NiCoCaGe2 (I-4m2)
functional: PBEsol+DMFT
largest screened d-shell local moment in the paramagnetic phase: 0.392 Bohr magnetons
largest unscreened (instantaneous) d-shell local moment: 1.429 Bohr magnetons

NiTaP (Pnma)
functional: PBEsol+DMFT
largest screened d-shell local moment in the paramagnetic phase: 0.025 Bohr magnetons
largest unscreened (instantaneous) d-shell local moment: 0.982 Bohr magnetons
m*/m_band: 1.075

AgNi3La2Si4 (P-4m2)
functional: PBEsol+DMFT
largest screened d-shell local moment in the paramagnetic phase: 0.120 Bohr magnetons
largest unscreened (instantaneous) d-shell local moment: 1.014 Bohr magnetons

Ti2CoNi2Si4 (P3m1)
functional: PBEsol+DMFT
largest screened d-shell local moment in the paramagnetic phase: 0.066 Bohr magnetons
largest unscreened (instantaneous) d-shell local moment: 1.607 Bohr magnetons
m*/m_band: 1.129

Bi2AgRuO6 (R3), F_i^× center, supercell of 30 atoms
functional: PBEsol+DMFT
largest screened d-shell local moment in the paramagnetic phase: 2.202 Bohr magnetons
largest unscreened (instantaneous) d-shell local moment: 2.569 Bohr magnetons

pyrite-type ZnO2, Fe_Zn center, 6.25% Fe substitution
functional: PBEsol+DMFT
largest screened d-shell local moment in the paramagnetic phase: 3.847 Bohr magnetons
largest unscreened (instantaneous) d-shell local moment: 3.872 Bohr magnetons

K2NiBr5 (I4mm), neutral H interstitial, 32-atom cell
functional: PBEsol+DMFT
largest screened d-shell local moment in the paramagnetic phase: 1.605 Bohr magnetons
largest unscreened (instantaneous) d-shell local moment: 1.722 Bohr magnetons

NiYAs (Cmcm)
functional: PBEsol+DMFT
largest screened d-shell local moment in the paramagnetic phase: 0.042 Bohr magnetons
largest unscreened (instantaneous) d-shell local moment: 0.963 Bohr magnetons
m*/m_band: 1.079

Pt5Co4Fe (Pmmm)
functional: PBEsol+DMFT
largest screened d-shell local moment in the paramagnetic phase: 2.552 Bohr magnetons
largest unscreened (instantaneous) d-shell local moment: 2.803 Bohr magnetons

CdAgLaP2 (P3m1), Co_Ag center, 1 in every 9 substituted
functional: PBEsol+DMFT
largest screened d-shell local moment in the paramagnetic phase: 1.876 Bohr magnetons
largest unscreened (instantaneous) d-shell local moment: 2.015 Bohr magnetons

cubic perovskite BaNbO3 (Pm-3m)
functional: PBEsol+DMFT
largest screened d-shell local moment in the paramagnetic phase: 0.196 Bohr magnetons
largest unscreened (instantaneous) d-shell local moment: 1.488 Bohr magnetons
m*/m_band: 1.254

Ga2CoZr6 (P-62m), Ta_Zr center (14-fold site), 16.7% Ta substitution
functional: PBEsol+DMFT
largest screened d-shell local moment in the paramagnetic phase: 0.077 Bohr magnetons
largest unscreened (instantaneous) d-shell local moment: 1.445 Bohr magnetons

AuNi4Sc (F-43m)
functional: PBEsol+DMFT
largest screened d-shell local moment in the paramagnetic phase: 0.173 Bohr magnetons
largest unscreened (instantaneous) d-shell local moment: 1.011 Bohr magnetons
m*/m_band: 1.703

Al5Co4V (P4/mmm)
functional: PBEsol+DMFT
largest screened d-shell local moment in the paramagnetic phase: 0.273 Bohr magnetons
largest unscreened (instantaneous) d-shell local moment: 1.871 Bohr magnetons
m*/m_band: 1.363

WNb6CN6 (P3m1)
functional: PBEsol+DMFT
largest screened d-shell local moment in the paramagnetic phase: 0.040 Bohr magnetons
largest unscreened (instantaneous) d-shell local moment: 1.619 Bohr magnetons

AlFe4Hf5 (P4/mmm)
functional: PBEsol+DMFT
largest screened d-shell local moment in the paramagnetic phase: 0.487 Bohr magnetons
largest unscreened (instantaneous) d-shell local moment: 1.720 Bohr magnetons

Ru2BiO6 (P-31m), (11-20) surface, 5.2 Å film
functional: PBEsol+DMFT
largest screened d-shell local moment in the paramagnetic phase: 0.926 Bohr magnetons
largest unscreened (instantaneous) d-shell local moment: 1.787 Bohr magnetons
m*/m_band: 2.087

Ti6CoCu5 (C2/m)
functional: PBEsol+DMFT
largest screened d-shell local moment in the paramagnetic phase: 0.358 Bohr magnetons
largest unscreened (instantaneous) d-shell local moment: 1.695 Bohr magnetons
m*/m_band: 1.296

K2Rh2SeS3 (Cm)
functional: PBEsol+DMFT
largest screened d-shell local moment in the paramagnetic phase: 0.000 Bohr magnetons
largest unscreened (instantaneous) d-shell local moment: 1.161 Bohr magnetons

Cu4O3 (I41/amd), Cl_O center (site 1 of 2), 1 in every 12 substituted
functional: PBEsol+DMFT
largest screened d-shell local moment in the paramagnetic phase: 0.761 Bohr magnetons
largest unscreened (instantaneous) d-shell local moment: 0.940 Bohr magnetons

TiMn2Ge (Fm-3m), Ta substituting for Ti, 1 in 8
functional: PBEsol+DMFT
largest screened d-shell local moment in the paramagnetic phase: 1.401 Bohr magnetons
largest unscreened (instantaneous) d-shell local moment: 2.401 Bohr magnetons

Fe2LaPN(100) surface (Cmcm), film thickness 5.6 Å
functional: PBEsol+DMFT
largest screened d-shell local moment in the paramagnetic phase: 1.093 Bohr magnetons
largest unscreened (instantaneous) d-shell local moment: 2.049 Bohr magnetons
m*/m_band: 2.329

AlPtFeHf (F-43m)
functional: PBEsol+DMFT
largest screened d-shell local moment in the paramagnetic phase: 1.198 Bohr magnetons
largest unscreened (instantaneous) d-shell local moment: 1.938 Bohr magnetons

B20 RuGe (P213), Be substituting for Ru, 25% Be
functional: PBEsol+DMFT
largest screened d-shell local moment in the paramagnetic phase: 0.067 Bohr magnetons
largest unscreened (instantaneous) d-shell local moment: 1.445 Bohr magnetons

Al5FeRu4 (P4/mmm), Al_Ru^× center (8-fold site), supercell of 40 atoms
functional: PBEsol+DMFT
largest screened d-shell local moment in the paramagnetic phase: 2.202 Bohr magnetons
largest unscreened (instantaneous) d-shell local moment: 2.489 Bohr magnetons

Mn2Mg25Se27 (I-4m2), middle dopant pair
functional: PBEsol+DMFT
largest screened d-shell local moment in the paramagnetic phase: 4.836 Bohr magnetons
largest unscreened (instantaneous) d-shell local moment: 4.853 Bohr magnetons

CrY3Mg2S8 (R-3m)
functional: PBEsol+DMFT
largest screened d-shell local moment in the paramagnetic phase: 3.186 Bohr magnetons
largest unscreened (instantaneous) d-shell local moment: 3.377 Bohr magnetons

Mg2V3O8 (C2/m), (100) surface, 4.9 Å film
functional: PBEsol+DMFT
largest screened d-shell local moment in the paramagnetic phase: 0.902 Bohr magnetons
largest unscreened (instantaneous) d-shell local moment: 1.564 Bohr magnetons
m*/m_band: 3.696

RhLaAsO (P4/nmm)
functional: PBEsol+DMFT
largest screened d-shell local moment in the paramagnetic phase: 0.138 Bohr magnetons
largest unscreened (instantaneous) d-shell local moment: 1.206 Bohr magnetons

triclinic WCuO4, Te_Cu center, 1 in every 4 substituted
functional: PBEsol+DMFT
remark: not the ground state
largest screened d-shell local moment in the paramagnetic phase: 0.933 Bohr magnetons
largest unscreened (instantaneous) d-shell local moment: 0.995 Bohr magnetons

Fe3Ge (Fm-3m)
functional: PBEsol+DMFT
largest screened d-shell local moment in the paramagnetic phase: 2.350 Bohr magnetons
largest unscreened (instantaneous) d-shell local moment: 2.607 Bohr magnetons

Ga5MnZr (P4/mmm), Na_Zr center, 1 in every 4 substituted
functional: PBEsol+DMFT
largest screened d-shell local moment in the paramagnetic phase: 1.441 Bohr magnetons
largest unscreened (instantaneous) d-shell local moment: 2.313 Bohr magnetons